DFT results

## wurtzite GaN [#186], O_N-Mn_Ga associate, charge 0, spin 5/2, about Cs symmetry, nucleus: Ga with 4 N at 1.90 to 1.96 Å, 3.19 Å from the atom with the most spin, mean of 2 alike
r2SCAN on HSE06 geometries results
e²qQ/h for ⁶⁹Ga: -10.8 MHz
integrated spin magnetization in the atom's Voronoi volume: 0.012 electrons